DFT results

According to ωB97X-D3(BJ), gaseous Sc(NH2)(NEtMe)2⁻ (doublet, anion of: amidobis(ethylmethylamido)scandium) has a distance from central Sc to ligand N of 2.046 Å, a smallest N–Sc–N valence angle of 108 deg and a max. bond angle N-Sc-N of 117 deg.